Computed values

When nickel incorporated on the silver sublattice in cesium silver fluoride (CsAgF3) (space group C2/m, #12) (1 in 6) is calculated with PBEsol, the DOS within ~0.4 eV of EF is 0.236 states/eV per atom.